{"formula": "CuFeI2Br2", "sg": "P1", "xc": "r²SCAN+U+rVV10", "E above hull [meV/atom]": 108, "volumetric mass density [g/cm^3]": 4.67, "formation energy with SOC [eV/atom]": -0.389}